Calculated properties

Task: estimate the DFT-HSE06 result for a Sn dopant on a Mn site in L12 MnNi₃ (Pm3̄m, No. 221) (x_Sn = 25%).
Answer: density of states N(E) averaged over approximately EF ± 0.4 eV 0.282 states/eV per atom, spin polarization P close to the Fermi level -20.42 %, total magnetic moment per cell 19.81 Bohr magnetons and largest local spin magnetic moment μ_spin 3.986 Bohr magnetons

Task: estimate the DFT-HSE06 result for the ordered Sc₀.₅In₀.₂₅Al₀.₂₅N (110) surface (P4mm, No. 99) (film 4.5 angstroms in thickness).
Answer: EA 2.02 eV

Q: What does DFT-PBEsol give for SrBiCuS₃ (Cmcm, No. 63)?
A: The median photon energy hν for optical transitions is 4.137 eV.

Q: What does DFT-PBEsol give for Mg2Zn2Se3Te (Cm)?
A: The bulk modulus B0 is 51 GPa.